Calculated properties

Q: What does a collision-limit estimate on CCSD(T)//PBE0-D3(BJ) give for the gas-phase reaction PMe2(vinyl) → PMe2 + vinyl (remark: not checked against measurements)?
A: The upper limit of log10 k∞ (k∞ in s⁻¹) at 200 °C is -18.7, the upper limit of log10 k∞ (k∞ in s⁻¹) at 300 °C is -12.1 and the upper limit of log10 k∞ (k∞ in s⁻¹) at 400 °C is -7.5.

Q: What does r²SCAN give for Mo (space group Im-3m) (in tension along [210], other stresses relaxed)?
A: The true stress in tension at 1% strain is 3.22 GPa, the true stress in tension at 2.5% strain is 7.96 GPa, the true stress in tension at 5% strain is 15.1 GPa, the true stress in tension at 7.5% strain is 21.0 GPa, the true stress in tension at 10% strain is 25.2 GPa and the true stress in tension at 12.5% strain is 27.1 GPa.

Task: estimate the rev-vdW-DF2 result for CH2F2 adsorbed on Rh(111) (remark: this method missed its lab check on binding energies).
Answer: Gibbs adsorption energy within the harmonic approximation at 200 °C and 10 Pa 0.83 eV, Gibbs adsorption energy within the harmonic approximation at 300 °C and 10 Pa 1.04 eV and Gibbs adsorption energy within the harmonic approximation at 400 °C and 10 Pa 1.24 eV

Task: estimate the r²SCAN result for the [1-10]-tilt symmetric (334) grain boundary in MoSi2 (C11b structure).
Answer: minimum Mo-Mo distance 2.70 Å, shortest Mo-Si contact 2.39 Å and minimum Si-Si distance 2.37 Å

Q: What does HSE06-D3//r2SCAN+rVV10 give for EtOH adsorbed on amorphous SiO2 with 2.1 OSiMe3 and 2.1 OH per nm² (coverage 0.69 per nm², intact) (remark: not checked against measurements; distant slab atoms move, so it may depend on the cell's size; one small patch, and a learned potential made the glass; the surface is metastable, as it has a lower form)?
A: The electronic adsorption energy ΔE_ads, exothermic negative is -0.77 eV.

Task: estimate the ωB97X-D3(BJ) result for the gas-phase addition MoO2F2 + HCHO → Mo(HCOO)(OH)F2.
Answer: transition-state entropy at 298 K and 1 bar (relative to the separated reactants, triplet path, step 1 of 2) -142.9 J/(mol K) and zero-point contribution to the transition-state enthalpy (relative to the separated reactants, triplet path, step 1 of 2) 4.2 kJ/mol

Q: What does rev-vdW-DF2 give for the reaction CH3CH2CH2* → CH3CH2CH* + H* on Si-terminated IrSi(011) (axes b < a < c) (remark: not checked against measurements)?
A: The reaction energy at infinite separation of the adsorbed species is 0.49 eV.

Task: estimate the B3LYP-D4/C-PCM with 12 explicit outer waters result for the [Cu(H2O)6]²⁺ complex in water (doublet state, octahedral geometry).
Answer: average Cu–Ow bond distance 2.157 Å, average number of hydrogen bonds donated to outer-sphere water molecules 12 and mean H-bond count with outer waters (solute as acceptor) 4.3

Q: What does B2GP-PLYP-D3(BJ)//ωB97X-D3(BJ) give for the electron-attachment-induced cleavage of vapor-phase SnCl3(OH) into neutral SnCl2(OH) and the atomic chlorine anion (remark: not checked against measurements)?
A: The thermochemical threshold at 0 K is 0.03 eV.

Task: estimate the HSE06 on r2SCAN geometries result for a Zn atom (bonded to 4 O; 2.47 Å from the defect) at interstitial H (charge +1; as a hydroxyl; nearest metals Zn at 2.3 Å, Zn at 2.3 Å, Zn at 2.5 Å, Zn at 2.5 Å and In at 2.6 Å) in In-Zn-O in the amorphous phase (In:Zn at. ratio 1:3) (remark: such values missed their lab check; a learned potential made the glass).
Answer: C_Q (e²qQ/h) of ⁶⁷Zn 16.0 MHz

Task: estimate the r2SCAN+rVV10 result for a vacuum-separated ZrO2 (101) slab containing 8 cation planes and constructed from the tetragonal structure (space group P42/nmc) (Miller indices referred to a 3.6 × 3.6 × 5.2 Å cell, clean surface) (remark: not checked against measurements).
Answer: ECN of cation layer 1 from each surface, averaged over the two sides 6.0, ECN of cation layer 2 from each surface, averaged over the two sides 6.9, ECN of cation layer 3 from each surface, averaged over the two sides 6.8 and ECN of cation layer 4 from each surface, averaged over the two sides 6.7

Task: estimate the r²SCAN result for 1.85 at.% Sn-substituted Si (Fd-3m, impurity density 9.2×10²⁰ cm⁻³) (neutral dopants on a regular lattice, r2SCAN cell of the dopant-free crystal, SOC off) (remark: the same calculation in HSE06 missed its lab check).
Answer: calculated bandgap shift upon doping, measured between the host-like band edges -0.059 eV

Q: What does LAK with a full core hole on r2SCAN geometries give for an O atom (of a hydroxyl; neighbours In at 2.19 Å (which has 5 O), In at 2.25 Å (5 O), In at 2.54 Å (6 O); H at 0.978 Å; 0.98 Å from the defect) at interstitial H (charge +1; as a hydroxyl; nearest metals In at 2.6 Å, In at 2.6 Å, In at 2.6 Å, In at 3.1 Å and In at 3.5 Å) in In2O3 in the amorphous phase (broadened by 1 eV, energy scale aligned to the experimental peak of ZnO) (remark: not checked against measurements; a learned potential made the glass)?
A: The absolute height of the 1st of 2 peaks in the oxygen K-edge absorption spectrum is 1.66 Mb and the X-ray absorption cross-section σ at the 2nd of 2 O K-edge peaks is 0.80 Mb.

Task: estimate the rev-vdW-DF2 result for the elementary step CH3CHCCCH2* → CH3CCCCH2* + H* on the Ru/Si-terminated (110) surface of RuSi in the CsCl structure type (remark: not checked against measurements).
Answer: reaction energy at infinite separation of the adsorbed species 0.89 eV

Q: What does optB88-vdW//rev-vdW-DF2 give for the reaction 9 AlH3(N(CH3)3)(g) + Co2(CO)8(g) → Co2Al9(s) + 9 N(CH3)3(g) + 8 CO(g) + 27/2 H2(g) (remark: this method missed its lab check, putting depositions too far uphill)?
A: The ZPE-uncorrected reaction energy (electronic energies only) is 4.43 eV, the reaction free energy at 200 °C with each gas at 1 bar is -8.87 eV, the reaction free energy at 300 °C with each gas at 1 bar is -11.42 eV and the reaction free energy at 400 °C with each gas at 1 bar is -13.98 eV.

Task: estimate the optB88-vdW//rev-vdW-DF2 result for the reaction IrF6* + BH2* → IrF5* + BH2F* on Ir(111) (remark: the same calculation in rev-vdW-DF2 missed its lab check; a reactant or product has no intact minimum; further bonds break past the saddle).
Answer: reaction barrier referenced to the separately adsorbed reactants 0.39 eV